{"formula": "TcTlNaF6", "sg": "P-31c, trigonal", "xc": "r2SCAN shifted to the HSE06 gap", "photon energy hν at the 1 per micron onset of direct absorption [eV]": 4.32, "calculated blueshift of the absorption onset from the bandgap [eV]": 0.02, "photon energy hν at the 10 per micron onset of direct absorption [eV]": 5.78, "direct contribution to the absorption coefficient at 589 nm [per μm]": 0.00, "ideal solar cell efficiency η (thickness L = 0.5 μm, direct absorption) [%]": 0.0}